At the PBE level, Zn4SnGeSi2N8 in P1 (under biaxial strain of -3% in the (001) plane, other dimensions fixed) shows an E(ε) − E(0) of 28.57 meV per atom and an average in-plane stress (σ_xx + σ_yy)/2 (tensile > 0) of -13.73 GPa. According to PBE, CoSbS in P213 (uniaxially strained by -1% along [001]) has an E(ε) − E(0) of 1.316 meV per atom and a longitudinal stress in uniaxial tension (+) or compression (−) of -2.438 GPa. At the MACE-MPA-0 (machine-learned potential) level, Nb2CN in Pmmm (uniaxially strained by +2.25% along [010]) shows an E(ε) − E(0) of 3.885 meV per atom and a longitudinal stress in uniaxial tension (+) or compression (−) of 4.891 GPa. At the PET-OMat-S+D3(BJ) (machine-learned potential) level, trigonal Te in P3121 (-2.4% (0001) biaxial strain) shows an E(ε) − E(0) of 0.982 meV per atom and an average in-plane stress (σ_xx + σ_yy)/2 (tensile > 0) of -0.220 GPa. At the r2SCAN level, Ba2ZrSnO6 in P4/mmm (uniaxial strain ∥ [100]: +1%, transverse dimensions constant) shows an E(ε) − E(0) of 1.122 meV per atom and a longitudinal stress in uniaxial tension (+) or compression (−) of 2.896 GPa. According to EAM (force field), Fe3Ni2 in C2/m (+2.4% (100) biaxial strain) (remark: doubtful: this method may have relaxed the cell to another structure than the given one) has an E(ε) − E(0) of 10.32 meV per atom and an average in-plane stress (σ_xx + σ_yy)/2 (tensile > 0) of 6.163 GPa. At the MEAM (force field) level, MnFe2 in P-3m1 (-0.75% (0001) biaxial strain) shows an E(ε) − E(0) of 1.246 meV per atom and an average in-plane stress (σ_xx + σ_yy)/2 (tensile > 0) of -2.260 GPa. At the LDA level, Fe2NiB3 in Cmcm (-4.5% (001) biaxial strain) (remark: doubtful: it includes the strain energy of another functional's geometry) shows an E(ε) − E(0) of 0.298 meV per atom. At the Stillinger-Weber (force field) level, Cd5HgS3Te3 in P3m1 (+2% (11-20) biaxial strain) shows an E(ε) − E(0) of 6.320 meV per atom and an average in-plane stress (σ_xx + σ_yy)/2 (tensile > 0) of 1.728 GPa. According to PBE, Co4Ni4Si3Ge in Pm (uniaxially strained by -2% along [010]) has an E(ε) − E(0) of 3.092 meV per atom and a longitudinal stress in uniaxial tension (+) or compression (−) of -4.538 GPa. According to PBEsol, B2NP in P3m1 (+2% uniaxial strain along [0001]) has an E(ε) − E(0) of 6.736 meV per atom and a longitudinal stress in uniaxial tension (+) or compression (−) of 12.18 GPa. At the PBE+D3(BJ) level, CdHgBr2I2 in P-4m2 (uniaxially strained by +0.5% along [110]) shows an E(ε) − E(0) of 0.015 meV per atom and a longitudinal stress in uniaxial tension (+) or compression (−) of 0.035 GPa. At the PET-MAD-S 1.6 (machine-learned potential) level, YPd3Ge in P4mm (+3% (001) biaxial strain) shows an E(ε) − E(0) of 11.65 meV per atom and an average in-plane stress (σ_xx + σ_yy)/2 (tensile > 0) of 3.180 GPa. According to PET-MAD-S 1.6 (machine-learned potential), YScAlN3 in P3m1 (-2.4% biaxial strain in the (10-10) plane, other dimensions held) has an E(ε) − E(0) of 20.05 meV per atom and an average in-plane stress (σ_xx + σ_yy)/2 (tensile > 0) of -12.51 GPa. According to PBE, Ba2SbI in P4/mmm (under biaxial strain of +2.4% in the (001) plane, other dimensions fixed) has an E(ε) − E(0) of 8.697 meV per atom and an average in-plane stress (σ_xx + σ_yy)/2 (tensile > 0) of 1.224 GPa. According to PET-OMAD-S (machine-learned potential), Hg3Zn2Se2Te3 in R3m (uniaxially strained by -2.4% along [11-20]) has an E(ε) − E(0) of 2.382 meV per atom and a longitudinal stress in uniaxial tension (+) or compression (−) of -1.026 GPa. At the PBEsol level, GeSiN2O in Cm (+2.4% uniaxial strain along [001]) shows an E(ε) − E(0) of 5.918 meV per atom and a longitudinal stress in uniaxial tension (+) or compression (−) of 6.383 GPa. At the PET-OMAD-S (machine-learned potential) level, Al4As3Sb in R3m (-1% biaxial strain in the (0001) plane) shows an E(ε) − E(0) of 1.971 meV per atom and an average in-plane stress (σ_xx + σ_yy)/2 (tensile > 0) of -1.314 GPa. According to SevenNet-l3i5 (machine-learned potential), Au2PdInSn4 in P2/m (+1.5% (001) biaxial strain) has an E(ε) − E(0) of 1.812 meV per atom and an average in-plane stress (σ_xx + σ_yy)/2 (tensile > 0) of 0.791 GPa. At the PET-OMat-S (machine-learned potential) level, an isolated sheet of HfTiSe2Te2 (uniaxially strained in-plane by +2.4%, normal to a shortest lattice vector, remaining dimensions unchanged) shows an E(ε) − E(0) of 3.655 meV per atom and a σ_2D (uniaxial, tensile positive) of 1.190 N/m. At the PET-OMAD-S (machine-learned potential) level, GaAlPAs in Pmm2 (-0.8% uniaxial strain along [010]) shows an E(ε) − E(0) of 0.463 meV per atom and a longitudinal stress in uniaxial tension (+) or compression (−) of -0.866 GPa. At the PBEsol level, K2TaNbO6 in Pm (-1.5% (001) biaxial strain) shows an E(ε) − E(0) of 5.887 meV per atom and an average in-plane stress (σ_xx + σ_yy)/2 (tensile > 0) of -5.170 GPa. According to PBEsol, HfSnGe2O8 in I-4 (uniaxially strained by +0.8% along [001]) has an E(ε) − E(0) of 0.360 meV per atom and a longitudinal stress in uniaxial tension (+) or compression (−) of 1.741 GPa. At the PBE+D3(BJ) level, HfZrS2Se2 in P-3m1 (-1% (0001) biaxial strain) shows an E(ε) − E(0) of 1.878 meV per atom and an average in-plane stress (σ_xx + σ_yy)/2 (tensile > 0) of -1.117 GPa. According to PET-OMat-S (machine-learned potential), Cu2CdSnO4 in P-3m1 (under biaxial strain of +3.6% in the (0001) plane, other dimensions fixed) has an E(ε) − E(0) of 19.15 meV per atom and an average in-plane stress (σ_xx + σ_yy)/2 (tensile > 0) of 5.138 GPa. According to SCAN, IrSe2 in P-3m1 (-1.2% (0001) biaxial strain) (remark: doubtful: it includes the strain energy of another functional's geometry) has an E(ε) − E(0) of 3.856 meV per atom. At the GFN1-xTB (tight binding) level, Ge5Si in P3m1 (+0.75% (11-20) biaxial strain) shows an E(ε) − E(0) of 1.145 meV per atom and an average in-plane stress (σ_xx + σ_yy)/2 (tensile > 0) of 0.987 GPa. According to GFN1-xTB (tight binding), WMoS4 in P-3m1 (-3% biaxial strain in the (0001) plane, other dimensions held) has an E(ε) − E(0) of 22.40 meV per atom and an average in-plane stress (σ_xx + σ_yy)/2 (tensile > 0) of -7.361 GPa. According to PBEsol, ordered Ge0.25Si0.75O2 in Immm (under biaxial strain of +1.5% in the (001) plane, other dimensions fixed) has an E(ε) − E(0) of 8.617 meV per atom and an average in-plane stress (σ_xx + σ_yy)/2 (tensile > 0) of 11.41 GPa. According to MACE-MPA-0+D3(BJ) (machine-learned potential), PbSiAs2 in R3m (+1.5% (0001) biaxial strain) has an E(ε) − E(0) of 1.581 meV per atom and an average in-plane stress (σ_xx + σ_yy)/2 (tensile > 0) of 0.624 GPa. According to LDA, ordered Sn0.5625Si0.4375 in Cm (under biaxial strain of +3.6% in the (001) plane, other dimensions fixed) has an E(ε) − E(0) of 28.08 meV per atom and an average in-plane stress (σ_xx + σ_yy)/2 (tensile > 0) of 4.324 GPa. According to PBEsol, EuBi3 in P4/mmm (-0.75% (001) biaxial strain) (remark: doubtful: the k-mesh, or the interpolation on it, may be too coarse) has an E(ε) − E(0) of 0.324 meV per atom and an average in-plane stress (σ_xx + σ_yy)/2 (tensile > 0) of -0.315 GPa.